{"compound": "LiTaO3", "space_group": "P-1", "method": "DFT (r2SCAN)", "vibrational free energy at 50 K [meV/atom]": 71, "vibrational free energy at 100 K [meV/atom]": 70, "vibrational free energy at 200 K [meV/atom]": 61, "vibrational free energy at 298 K [meV/atom]": 46, "vibrational free energy at 600 K [meV/atom]": -36, "vibrational free energy at 1000 K [meV/atom]": -199}
{"compound": "Pt2ErSi2", "space_group": "P4/nmm", "method": "DFT (r2SCAN)", "vibrational free energy at 50 K [meV/atom]": 34, "vibrational free energy at 100 K [meV/atom]": 29, "vibrational free energy at 200 K [meV/atom]": 8, "vibrational free energy at 298 K [meV/atom]": -23, "vibrational free energy at 600 K [meV/atom]": -159, "vibrational free energy at 1000 K [meV/atom]": -400}
{"compound": "ZnFeF5·2H2O", "space_group": "Imma", "method": "r2SCAN+U", "shortest O–H bond length [Å]": 0.97, "shortest H–F bond length [Å]": 1.84, "shortest Fe–F bond length [Å]": 1.93, "shortest Zn–O bond length [Å]": 2.02}
{"compound": "C6H4BaN2O5", "space_group": "P-1", "system": "valence-band holes", "method": "r2SCAN + spin-orbit coupling", "Seebeck coefficient S at T = 300 K and doping concentration 1e+18 cm⁻³ [μV/K]": 729, "Seebeck coefficient S at T = 300 K and doping concentration 1e+19 cm⁻³ [μV/K]": 530, "Seebeck coefficient S at T = 300 K and doping concentration 1e+20 cm⁻³ [μV/K]": 332, "Seebeck coefficient S at T = 300 K and doping concentration 1e+21 cm⁻³ [μV/K]": 127}
{"compound": "SrSeO3", "space_group": "Pnma", "system": "n-type carriers", "method": "r2SCAN + spin-orbit coupling", "Seebeck coefficient S at T = 900 K and doping concentration 1e+18 cm⁻³ [μV/K]": -793, "Seebeck coefficient S at T = 900 K and doping concentration 1e+19 cm⁻³ [μV/K]": -595, "Seebeck coefficient S at T = 900 K and doping concentration 1e+20 cm⁻³ [μV/K]": -396, "Seebeck coefficient S at T = 900 K and doping concentration 1e+21 cm⁻³ [μV/K]": -195}
{"compound": "Mg2PdO4", "space_group": "Cmmm", "method": "DFT (r2SCAN)", "high-frequency dielectric constant": 4.63, "ε_ionic": 4.16, "optical index n": 2.15, "birefringence δ": 0.661, "below-bandgap Fresnel reflectance": 0.133, "electronic polarizability α_e [Å³ per formula unit]": 9.90}
{"compound": "Cr3BO6", "space_group": "Pnma", "system": "calculated at 300 K", "method": "r2SCAN+U", "third-order force as a percentage of the second-order force for classical thermal displacements": 12, "percent of heat-carrying phonon scattering due to four-phonon processes": 2, "off-diagonal contribution to lattice thermal conductivity in percent": 1}
{"compound": "TeS2", "space_group": "C2", "method": "r2SCAN+rVV10 and r2SCAN", "elastic stiffness constant C44 [GPa]": 23.9, "elastic stiffness constant C55 [GPa]": 13.6, "elastic stiffness constant C66 [GPa]": 8.7, "elastic stiffness constant C15 [GPa]": 2.4, "elastic stiffness constant C25 [GPa]": -5.6, "elastic stiffness constant C35 [GPa]": 3.3}
{"compound": "RbFeSe2O7", "space_group": "R-3m", "method": "r2SCAN+U", "shortest Se–O bond length [Å]": 1.61, "shortest Fe–O bond length [Å]": 1.96, "shortest Rb–O bond length [Å]": 3.11}
{"compound": "MnTiS3O12", "space_group": "R3c", "method": "r2SCAN+U", "vibrational free energy at 50 K [meV/atom]": 94, "vibrational free energy at 100 K [meV/atom]": 93, "vibrational free energy at 200 K [meV/atom]": 84, "vibrational free energy at 298 K [meV/atom]": 70, "vibrational free energy at 600 K [meV/atom]": -6, "vibrational free energy at 1000 K [meV/atom]": -158}
{"compound": "Mg2ZnCrN4", "space_group": "I-42m", "method": "DFT (r2SCAN)", "total (electronic + ionic) dielectric constant": 14.0}
{"compound": "ZnInF3", "space_group": "Cmcm", "system": "holes", "method": "HSE06 + spin-orbit coupling", "Seebeck coefficient S at T = 600 K and doping concentration 1e+18 cm⁻³ [μV/K]": 523, "Seebeck coefficient S at T = 600 K and doping concentration 1e+19 cm⁻³ [μV/K]": 471, "Seebeck coefficient S at T = 600 K and doping concentration 1e+20 cm⁻³ [μV/K]": 274, "Seebeck coefficient S at T = 600 K and doping concentration 1e+21 cm⁻³ [μV/K]": 65}